Simulation summary

baddeleyite-type HfO2, Si–W complex (Si_Hf–W_Hf), charge +1, spin 1/2, about C1 symmetry, nucleus: Hf with 7 O at 2.06 to 2.28 Å, 3.43 Å from the atom with the most spin by HSE (remark: hardly checked against measurements for such a metal; the isotropic part lacks core polarization) -> isotropic hyperfine coupling constant of ¹⁷⁷Hf 25.1 MHz, axial part (A∥ − A_iso)/2 of the ¹⁷⁷Hf hyperfine tensor 0.68 MHz